{"compound": "layered hexagonal (held flat) AlN with B on 4.17% of the cation sites and Lu on 4.17% of the cation sites", "system": "stress-free, one quasi-random Al44B2Lu2N48 cell", "method": "PBEsol", "remark": "not checked against measurements", "energy relative to the wurtzite phase [meV per formula unit]": 218.7}
{"compound": "Y-doped AlN in the planar-constrained layered hexagonal phase (25% overall cation substitution, dopants only in every other (0001) plane)", "system": "Al36Y12N48 supercell, cell shape and volume relaxed to zero stress", "method": "PBEsol", "remark": "not checked against measurements", "energy relative to the wurtzite phase [meV per formula unit]": 163.2}
{"compound": "rock salt AlN with In on 12.5% of the cation sites and Y on 12.5% of the cation sites", "system": "stress-free, one quasi-random Al36In6Y6N48 cell", "method": "LDA", "remark": "the same calculation in r2SCAN+rVV10 missed its lab check", "energy relative to the wurtzite phase [meV per formula unit]": 312.4}
{"compound": "zinc blende AlN co-doped with 12.5% Sr and 12.5% Sn on the cation sites", "system": "fully relaxed, single Al36Sr6Sn6N48 SQS", "method": "LDA", "remark": "not checked against measurements", "energy relative to the wurtzite phase [meV per formula unit]": 37.3}
{"compound": "NaCl-type AlN with 25% Ca and 25% Ge substitution on the cation sublattice", "system": "fully relaxed, single Al24Ca12Ge12N48 SQS", "method": "HSE06 on r2SCAN+rVV10 geometries", "remark": "the same calculation in r2SCAN+rVV10 missed its lab check", "energy relative to the wurtzite phase [meV per formula unit]": 386.2}
{"compound": "NaCl-type GaN with 25% Be and 25% Si substitution on the cation sublattice", "system": "fully relaxed, single Ga24Be12Si12N48 SQS", "method": "PBEsol", "remark": "the same calculation in r2SCAN+rVV10 missed its lab check", "energy relative to the wurtzite phase [meV per formula unit]": 777.7}
{"compound": "layered hexagonal (held flat) GaN with Be on 12.5% of the cation sites and Si on 12.5% of the cation sites", "system": "stress-free, one quasi-random Ga36Be6Si6N48 cell", "method": "LDA", "remark": "not checked against measurements", "energy relative to the wurtzite phase [meV per formula unit]": 457.2}
{"compound": "layered hexagonal GaN co-doped with 8.33 cat% Be and 8.33 cat% Zr, held flat", "system": "fully relaxed, single Ga40Be4Zr4N48 SQS", "method": "r2SCAN+rVV10", "remark": "not checked against measurements", "energy relative to the wurtzite phase [meV per formula unit]": 363.9}
{"compound": "NaCl-type GaN with 16.7% Mg and 16.7% Ge substitution on the cation sublattice", "system": "fully relaxed, single Ga32Mg8Ge8N48 SQS", "method": "r2SCAN+rVV10", "remark": "this method missed its lab check", "energy relative to the wurtzite phase [meV per formula unit]": 656.7}
{"compound": "NaCl-type ZnO with 16.7% Li and 16.7% In substitution on the cation sublattice", "system": "fully relaxed, single Zn32Li8In8O48 SQS", "method": "r2SCAN", "remark": "the same calculation in r2SCAN+rVV10 missed its lab check", "energy relative to the wurtzite phase [meV per formula unit]": 34.9}
{"compound": "cubic (zinc blende) Al0.67Sc0.33N with 2.08% cation substitution by Si and 2.08% anion substitution by C", "system": "fully relaxed, single Al31Sc16SiCN47 SQS", "method": "r2SCAN+rVV10", "remark": "not checked against measurements", "energy relative to the wurtzite phase [meV per formula unit]": 100.3}
{"compound": "zinc blende BeO with Mg on 50% of the cation sites", "system": "stress-free, one quasi-random Be24Mg24O48 cell", "method": "HSE06 on r2SCAN+rVV10 geometries", "remark": "not checked against measurements", "energy relative to the wurtzite phase [meV per formula unit]": 77.0}
{"compound": "rock salt Al0.67Sc0.33N with Zn on 8.33% of the cation sites and O on 8.33% of the anion sites", "system": "stress-free, one quasi-random Al28Sc16Zn4N44O4 cell", "method": "r2SCAN+rVV10", "remark": "this method missed its lab check", "energy relative to the wurtzite phase [meV per formula unit]": 119.4}
{"compound": "zinc blende GaN co-doped with 4.17% Be and 4.17% Hf on the cation sites", "system": "fully relaxed, single Ga44Be2Hf2N48 SQS", "method": "PBEsol", "remark": "not checked against measurements", "energy relative to the wurtzite phase [meV per formula unit]": 22.2}
{"compound": "NaCl-type AlN with 12.5% Be and 12.5% Hf substitution on the cation sublattice", "system": "fully relaxed, single Al36Be6Hf6N48 SQS", "method": "LDA", "remark": "the same calculation in r2SCAN+rVV10 missed its lab check", "energy relative to the wurtzite phase [meV per formula unit]": 144.0}
{"compound": "NaCl-type ZnO with 8.33% Na and 8.33% Al substitution on the cation sublattice", "system": "fully relaxed, single Zn40Na4Al4O48 SQS", "method": "LDA", "remark": "the same calculation in r2SCAN+rVV10 missed its lab check", "energy relative to the wurtzite phase [meV per formula unit]": 100.9}
{"compound": "layered hexagonal (held flat) AlN with Li on 4.17% of the cation sites and P on 4.17% of the cation sites", "system": "stress-free, one quasi-random Al44Li2P2N48 cell", "method": "PBEsol", "remark": "not checked against measurements", "energy relative to the wurtzite phase [meV per formula unit]": 184.7}
{"compound": "zinc blende AlN co-doped with 8.33% Li and 16.7% Si on the cation sites", "system": "fully relaxed, single Al36Si8Li4N48 SQS", "method": "r2SCAN+rVV10", "remark": "not checked against measurements", "energy relative to the wurtzite phase [meV per formula unit]": 86.1}
{"compound": "zinc blende GaN co-doped with 16.7% Sr and 16.7% Sn on the cation sites", "system": "fully relaxed, single Ga32Sr8Sn8N48 SQS", "method": "LDA", "remark": "not checked against measurements", "energy relative to the wurtzite phase [meV per formula unit]": 27.6}
{"compound": "rock salt Al0.75Sc0.25N with As on 2.08% of the anion sites", "system": "stress-free, one quasi-random Al36Sc12N47As cell", "method": "HSE06 on r2SCAN+rVV10 geometries", "remark": "the same calculation in r2SCAN+rVV10 missed its lab check", "energy relative to the wurtzite phase [meV per formula unit]": 230.3}
{"compound": "h-BN-like BeO with 16.7% Zn substitution on the cation sublattice, layers constrained to be planar", "system": "fully relaxed, single Be40Zn8O48 SQS", "method": "r2SCAN", "remark": "not checked against measurements", "energy relative to the wurtzite phase [meV per formula unit]": 243.3}
{"compound": "NaCl-type GaN with 4.17% Zn and 4.17% Ge substitution on the cation sublattice", "system": "fully relaxed, single Ga44Zn2Ge2N48 SQS", "method": "LDA", "remark": "the same calculation in r2SCAN+rVV10 missed its lab check", "energy relative to the wurtzite phase [meV per formula unit]": 861.7}
{"compound": "NaCl-type AlN with 4.17% In and 4.17% La substitution on the cation sublattice", "system": "fully relaxed, single Al44In2La2N48 SQS", "method": "r2SCAN", "remark": "the same calculation in r2SCAN+rVV10 missed its lab check", "energy relative to the wurtzite phase [meV per formula unit]": 481.7}
{"compound": "rock salt-type ZnO:Mn (4.17% of cations)", "system": "fully relaxed, single Zn46Mn2O48 SQS", "method": "HSE06 on r2SCAN+rVV10 geometries", "remark": "the same calculation in r2SCAN+rVV10 missed its lab check", "energy relative to the wurtzite phase [meV per formula unit]": 253.3}